First-principles data

TiTa$_{3}$ (Immm, orthorhombic)
functional: r²SCAN
remark: the magnetic order is undecided
highest magnetic moment on any atom: 0.47 Bohr magnetons
μ_0M_s: 0.00 T
Fermi-level spin polarization magnitude: 0.00 %
energy of the lowest non-ferromagnetic order relative to the ferromagnetic state: -4 meV per magnetic atom

Pd$_{6}$AgHg$_{5}$ (P2/m, monoclinic)
functional: Meep, on r2SCAN
WGP ER (λ = 248 nm): 21.8 dB
transmission of the wire grid at 248 nm: 43 %

Ba6SnNb4O18 (R-3m)
functional: Boltzmann equation in r2SCAN
ratio of coherence conductivity κ$_{c}$ to total lattice thermal conductivity κ$_{L}$ at 300 K (BTE with the r2SCAN functional): 17.36 %
lattice thermal conductivity anisotropy ratio κ$_{max}$/κ$_{min}$ at 300 K (BTE, r2SCAN): 1.56
lowest directional κ$_{L}$ at 300 K (r2SCAN, phonon BTE): 2.15 W/(m·K)
mean relative spectral width of the phonon modes at 300 K from Boltzmann transport theory at the r²SCAN level: 2.29 %
directionally averaged lattice contribution to the thermal conductivity at 300 K (DFT, r2SCAN): 2.95 W/(m·K)

Ba6Ga2O (P21/c)
functional: r²SCAN
theoretical density: 4.67 g/cm³
signed distance to the hull of all other phases (positive above): 21 meV atom⁻¹
cohesive energy: 3.13 eV/atom
electronic density of states at the Fermi level N(E$_{F}$): 0.76 per eV per atom

Rh$_{4}$Zn$_{3}$Sn (Im$\bar{3}$m, cubic)
functional: r²SCAN
average volume per atom: 14.1 Å³ per atom

Sr$_{5}$Si$_{7}$ (P2$_{1}$/m, monoclinic)
functional: r2SCAN, intrinsic part, bands filled at 300 K
spin Hall conductivity (r2SCAN): -21 ħ/e S/cm
SHC for spin along the spin-current direction (r2SCAN): 39 ħ/e S/cm

SrLa$_{4}$Si$_{3}$O$_{13}$(21$\bar{3}$0) slab (P6$_{3}$, hexagonal)
functional: r²SCAN
E$_{surf}$: 1.38 J m⁻²

post-titanite CaGe$_{2}$O$_{5}$
functional: HSE06
computed smallest direct band-gap energy E$_{g}$,dir: 4.88 eV
computed band gap with SOC: 4.88 eV

LiRhS$_{2}$ (P$\bar{3}$m1, trigonal)
functional: r2SCANh
computed band-gap energy: 1.78 eV

CsMnH$_{3}$ (R$\bar{3}$m, rhombohedral)
functional: r²SCAN
remark: the magnetic order is undecided
net spin moment: 0.00 μB/atom

AgCuAl2Te2Se2 (C2)
functional: r2SCAN+rVV10
bulk elastic modulus: 60 GPa

U$_{3}$Ru$_{4}$P$_{4}$ (Immm, orthorhombic)
functional: time-dependent r2SCAN
position of the main maximum of −Im(1/ε) in TD-DFT: 26.4 eV

ZrSi$_{2}$O$_{6}$ (C2/c, monoclinic), temperature: 300
functional: HSE06
BTE-predicted c-direction phonon thermal conductivity κ$_{ph}$ at 300 K in HSE06: 2.87 W/(m·K)

rock-salt TiN (Fm$\bar{3}$m, cubic)
functional: r²SCAN
energy of the first peak relative to the first inflection point: 1.7 eV

Na$_{4}$Cu$_{3}$FeO$_{8}$ (P$\bar{1}$, triclinic)
functional: r2SCAN+U
theoretical density: 4.44 g/cm³
signed distance to the hull of all other phases (positive above): 37 meV atom⁻¹

Ag$_{3}$GeTe$_{4}$ (I$\bar{4}$2m, tetragonal)
functional: r2SCAN+rVV10
computed band-gap energy: 0.00 eV

Cu$_{2}$CdSiS$_{4}$ (Pmn2$_{1}$, orthorhombic)
functional: r2SCANh
computed band-gap energy: 2.18 eV
expt.: band gap 2.45 eV (wurtz-stannite, 300 K, indirect)

In$_{2}$V$_{2}$O$_{7}$ (C2/m, monoclinic)
functional: Boltzmann equation in r2SCAN+U
off-diagonal share of the phonon thermal conductivity at 300 K in an r2SCAN+U BTE calculation: 11.48 %
r2SCAN+U average phonon linewidth-to-frequency ratio at 300 K: 3.7 %

Ba3(BO3)P (P63/mmc)
functional: strained cells' levels (r2SCAN, without spin-orbit coupling)
valence-band deformation potential: 2.6 eV

In$_{2}$BiAs (P$\bar{4}$m2, tetragonal)
functional: r2SCAN+rVV10
net spin moment: 0.00 μB/atom

Ba$_{4}$SnSb (I4$_{1}$/amd, tetragonal)
functional: r2SCAN+rVV10
net spin moment: 0.16 μB/atom

NbMo (Cmmm)
functional: r²SCAN
modulus of rigidity: 72 GPa
Young's modulus E: 194 GPa

La5SiTe4 (I4/m)
functional: r²SCAN
average volume per atom: 33.7 Å³ per atom

TlScSe2 (R-3m), temperature: 300, mass of: Se, mass: 32.1
functional: Boltzmann equation in r2SCAN+rVV10, with Se's mass set to 32.1
coherence fraction κ$_{C}$/(κ$_{P}$ + κ$_{C}$) at 300 K from r2SCAN BTE calculations with one element's mass modified: 5.46 %
relative weight of four-phonon processes in the scattering of heat-conducting phonons at 300 K after changing the mass of one atomic species (r2SCAN Boltzmann transport): 29.0 %
phonon mean free path at 50% cumulative lattice thermal conductivity at 300 K (BTE, r2SCAN, one element's mass changed): 5.9 nm
κ$_{ph}$,a (300 K, r2SCAN BTE, modified mass for one atomic species): 2.66 W/(m·K)
phonon thermal conductivity along the b axis at T = 300 K from r²SCAN Boltzmann transport calculations with the mass of one atomic species modified: 2.66 W/(m·K)
c-axis lattice thermal conductivity at 300 K from the Boltzmann transport equation in r2SCAN with the atomic mass of one element altered: 1.72 W/(m·K)

Ba2IrO3 (Immm)
functional: r²SCAN
bulk elastic modulus: 109 GPa

Sr$_{3}$Rh$_{2}$O$_{7}$ (I4/mmm, tetragonal)
functional: r²SCAN
bulk elastic modulus: 150 GPa

ScAl$_{2}$B$_{6}$ (P6/mmm, hexagonal)
functional: r²SCAN
bulk elastic modulus: 196 GPa

CaCu$_{2}$Ga$_{2}$ (I4/mmm, tetragonal)
functional: r²SCAN
intermediate-to-maximum principal plasma frequency ratio: 0.94
flat-surface solar absorptance: 28 %
T$_{vis}$ (daylight, 10 nm thick film): 35 %
plasmonic FOM (−Re ε/Im ε) at 633 nm: 0.81
reflectance R at λ = 633 nm: 66 %
polarization-dependent reflectance difference (633 nm): 17 points

Zr$_{2}$TcRu (Fm$\bar{3}$m, cubic)
functional: r²SCAN
formation enthalpy: -0.59 eV/atom

SrS$_{2}$ (I4/mcm, tetragonal)
functional: HSE06
computed smallest direct band-gap energy E$_{g}$,dir: 3.03 eV

Y3Pd2 (R-3)
functional: r2SCAN+rVV10, from the Fermi surface
⟨ħω_p⟩: 1.90 eV

Ho$_{3}$SnN (Pm$\bar{3}$m, cubic)
functional: GGA-PBEsol
remark: 4f moments left out
net spin moment: 0.00 μB/atom